PBE+D3(BJ) predicts that Ge3N8Si3 in Pm, #6 has a calculated widest band gap in the vicinity of the Fermi level of 3.379 eV and a calculated energy gap between occupied and unoccupied states of 3.379 eV. r2SCAN gives TaNbC2 (tantalum niobium carbide) in P4/mmm, #123 an a-axis length of 3.164 Å and a lattice parameter c of 4.474 Å. PBE+D3(BJ) predicts that a two-dimensional crystal of WMoSe4 (tungsten molybdenum selenide) in C2/m, #12 (1L) has an average nearest-neighbor distance of 2.532 Å, an out-of-plane distance between the outermost atoms of 3.360 Å, an a-axis length of 3.284 Å and a length of lattice vector b of 5.690 Å. PBE+D3(BJ) gives Cd2SeTe in P-4m2, #115 (biaxially strained by +2% in the (001) plane) a calculated widest band gap in the vicinity of the Fermi level of 0.477 eV and a calculated energy gap between occupied and unoccupied states of 0.477 eV. PBEsol predicts that GePt2Si in P21/m, #11 has a density of states within about 0.2 eV of the Fermi energy of 0.264 states/eV per atom. r2SCAN predicts that a (001)-oriented surface of β-NOTa (5.2-Å-thick slab) has a surface energy per unit area of 1.60 J/m2. vdW-DF-cx gives a two-dimensional crystal of BaZrTe6 (barium zirconium telluride) in Amm2, #38 (1L) a density of states within about 0.2 eV of the Fermi energy of 0.385 states/eV per atom. PBE predicts that a (110)-oriented surface of hawleyite (cadmium monosulfide) (10.5-Å-thick slab) has an average nearest-neighbor distance of 2.522 Å, a separation of the film's two opposite outermost atomic planes of 8.686 Å and a closest atom–atom distance of 2.484 Å.